Computed values

With HSE06, we obtain for a random substitutional alloy of Cu2Cd0.5Zn0.5GeSe4 [I-42m] a calculated band gap with spin-orbit coupling of 0.79 eV and a calculated gap bowing of -0.04 eV.